one W atom on free-standing pristine monolayer 1H-MoS₂, at 6% biaxial tension; rev-vdW-DF2 on r²SCAN+rVV10 geometries (remark: not checked against measurements; assumes that the spin changes freely); cross-layer diffusion barrier starting at the landing site 2.36 eV